Computed values

We ran DFT (PBEsol) on a (001)-oriented film of TiSi2 (thickness of about 9 Å, with substitution of the outermost Ti by Ta) and found that its work function φ is 4.3 eV. We ran DFT (PBEsol) on the (101) facet of Pb2Pd (space group I4/mcm, no. 140) (11.1-Å-thick slab) and found that its work function φ is 4.1 eV. When the (10-10) facet of Mg2Sr Laves phase (16.8-Å-thick slab) is calculated with DFT (PBE), the work function φ is 2.8 eV. When the (100) facet of NiPtGeSi (space group P21, no. 4) (4.9-Å-thick slab) is calculated with DFT (PBE), the work function φ is 4.7 eV. When the (111) surface of NaTl-type LiZn (space group Fd-3m) (14.2 Å film) is calculated with PBE+D3(BJ), the work function φ is 2.9 eV. When a sheet of TaS2 is calculated with DFT (PBE), the work function φ is 5.0 eV. When Sb incorporated on the Cu sublattice (Sb_Cu) in a sheet of CuSnO2 (doped with 11.1% antimony) is calculated with DFT (PBE) (remark: doubtful), the work function φ is 4.8 eV. When a sheet of C is calculated with HSE06 hybrid DFT (remark: doubtful), the work function φ is 4.3 eV. We ran SCAN on the (111) facet of Ga3Li (space group Pm-3m, no. 221) (7.0-Å-thick slab) and found that its work function φ is 4.1 eV. When the (010) surface of WTiSi2 (space group P-6m2) (7.4 Å film) is calculated with DFT-LDA, the work function φ is 3.9 eV. We ran DFT (PBEsol) on the (001) surface of TaB (space group Fm-3m) (13.8 Å film) and found that its work function φ is 5.0 eV. Experiment gives TaB (Cmcm) a work function of 2.9 eV. When the (110) facet of GaNi2Mg (space group Fm-3m, no. 225) (4.1-Å-thick slab) is calculated with DFT (PBEsol), the work function φ is 3.9 eV. When the (001) facet of MoHfSi (space group Pnma, no. 62) (8.1-Å-thick slab) is calculated with DFT (PBEsol), the work function φ is 4.4 eV. When the (11-20) facet of SnIn3Au2 (space group R3m, no. 160) (4.6-Å-thick slab) is calculated with DFT (PBEsol), the work function φ is 4.3 eV. When a free-standing 2D crystal of As4P3I3 (space group Cm, no. 8) (4-layer) is calculated with r2SCAN+D4 (remark: doubtful), the work function φ is 4.9 eV. We ran PBE+D3(BJ) on a (001) film of LaC2 (about 13 Å thick) and found that its work function φ is 3.9 eV.